WC run on rhombohedral CdCrSe2 in R3m finished: electronic DOS in a window of about ±0.2 eV centered on the Fermi energy = 0.507 states/eV per atom, mean Fermi speed = 3.091 10⁵ m/s, spin polarization around the Fermi energy = 100 %, maximum local spin moment = 3.973 μ_B
GGA-PBE run on tetragonal FSi2Y3 in P-4m2, neutral point defect V_{Si}, 24-atom cell, from the pure elements (remark: doubtful: it includes the strain energy of another functional's geometry) finished: ΔEf = 0.79 eV
GGA-PBE run on LiLaIn6 in P4/mmm finished: calculated bandgap energy = 0.00 eV
HSE06@PBE run on orthorhombic AgCl2Cs in Cmcm, (001) surface, 8.7 Å film finished: IP = 6.65 eV
WC run on CdSb in Pbca, (001) surface, 8.5 Å film finished: γ_surf = 0.35 J m⁻²
HSE run on tetragonal HgSe4SnZn in I-4 finished: calculated bandgap energy = 1.58 eV
SevenNet-l3i5+D3(BJ) (machine-learned potential) run on trigonal HgTe in P3221, (10-10) surface, 17.8 Å film finished: γ_surf = 0.51 J m⁻²
GGA-PBE run on orthorhombic AlGaInP3 in Imm2, neutral point defect Al_{i}, 30-atom cell finished: calculated widest band gap in the vicinity of the Fermi level = 1.132 eV, calculated E_gap (HOMO-LUMO) = 0.000 eV
SevenNet-0 (machine-learned potential) run on Fe4S2SeTe, nanosheet (remark: doubtful: the cell and its end members may not have kept one structure) finished: enthalpy of mixing from the two-dimensional end members Fe2SSe and Fe2STe of the same structure type = 2.496 meV per atom
r²SCAN run on alpha-CNb2 in Pnma, (100) surface, 10.9 Å film finished: electronic DOS in a window of about ±0.2 eV centered on the Fermi energy = 0.596 states/eV per atom
GGA-PBEsol run on monoclinic HfSe4V in P21/c, (001) surface, 6.0 Å film finished: work function Φ = 5.06 eV
PBE+rVV10L run on tetragonal ordered W0.5Mo0.5O3 in P4cc, neutral point defect V_{O} (next to 1 W), 32-atom cell, from the pure elements (remark: doubtful: it includes the strain energy of another functional's geometry) finished: ΔEf = 2.76 eV
GGA-PBE run on triclinic O12Se4SnTi in P-1 (remark: doubtful: it includes the strain energy of another functional's geometry) finished: E_mix (ref. TiSe2O6 and SnSe2O6, both P21/c) = 0.492 meV per atom
GGA-PBEsol run on ZrSnS2Se2, sheet finished: work function Φ = 6.26 eV
PET-OMat-S (machine-learned potential) run on zinc-blende GaP in F-43m finished: GH = 49.82 GPa, Hill-averaged Young's modulus = 122.4 GPa, elastic stiffness coefficient c11 = 122.1 GPa, elastic stiffness coefficient c12 = 51.43 GPa, elastic stiffness coefficient c44 = 62.73 GPa, Poisson's ratio (Voigt–Reuss–Hill average) = 0.228 [lab value: shear modulus 56.5 GPa, Young's modulus 139 GPa (polycrystal, 298 K), C11 141.2 GPa (cubic ZnS structure), C12 62.03 GPa, C44 71.43 GPa, Poisson's ratio 0.305 (298 K)]
PBE0@PBE run on GaIn3O6 in Cm finished: calculated bandgap energy = 3.27 eV
LDA run on orthorhombic PtRu2 in Immm, (001) surface, 16.5 Å film finished: electronic DOS in a window of about ±0.2 eV centered on the Fermi energy = 1.352 states/eV per atom
LDA run on 2H-AlP, (10-10) surface, 10.0 Å film finished: IP = 5.82 eV
PBE+D3 run on scheelite-type CaO4Se finished: calculated widest band gap in the vicinity of the Fermi level = 2.936 eV, calculated E_gap (HOMO-LUMO) = 2.936 eV
r²SCAN run on orthorhombic MoNb4Ta3W2 in Amm2 finished: density = 13.25 g/cm^3, average nearest-neighbor distance ⟨dNN⟩ = 2.771 Å, cell parameter a = 3.243 Å, b-axis length = 4.615 Å, unit cell dimension c = 23.08 Å, mean interatomic distance between molybdenum and its 8 nearest neighbouring atoms = 2.781 Å
PET-MAD-S 1.6 (machine-learned potential) run on monoclinic Pd2PtSi4Ti in Pm, neutral point defect Si_{Pd} (11-fold site), 32-atom cell, from the pure elements finished: ΔEf = 1.25 eV
r²SCAN run on Zr3MoN4 in P-6m2, (11-20) surface, 4.7 Å film (remark: doubtful: it includes the strain energy of another functional's geometry) finished: γ_surf = 1.98 J m⁻²
LAK run on rhombohedral C2NbSi in R3m, neutral point defect V_{C} (next to 1 Nb and 3 Si), 28-atom cell, from the pure elements (remark: doubtful: it includes the strain energy of another functional's geometry) finished: ΔEf = 1.35 eV
GGA-PBE run on VMoH in Cm, (010) surface, 7.9 Å film finished: work function Φ = 3.97 eV
LDA run on triclinic PdPtS2Se2 in P-1, nanosheet, 2 layers finished: conduction band minimum below the vacuum level = 4.56 eV
HSE run on GeCrTe3 in R-3, sheet, 1 layer finished: conduction band minimum below the vacuum level = 4.28 eV
r2SCAN+rVV10 run on monoclinic MoSeTe in Cm, nanosheet, 3 layers (remark: doubtful: it includes the strain energy of another functional's geometry) finished: energy of cleavage = 0.29 J m⁻²
GGA-PBEsol run on orthorhombic N3NbTi2 in Pmmm finished: formation energy = -1.71 eV/atom
GGA-PBEsol run on cubic GeRb8S8Sn in F-43m finished: E_mix (ref. Rb4GeS4 and Rb4SnS4, both P-43m) = 2.476 meV per atom
PET-OMat-S (machine-learned potential) run on monoclinic Co3NiSi8 in C2/m, neutral point defect V_{Co} (site 1 of 2), 36-atom cell, from the pure elements finished: ΔEf = 2.38 eV
optB88-vdW run on rhombohedral CHf2N3Ti2 in R-3m finished: calculated bandgap energy = 0.00 eV
MACE-MPA-0 (machine-learned potential) run on CuPt-ordered InAs0.5Sb0.5 finished: average volume per atom = 33.0 A^3/atom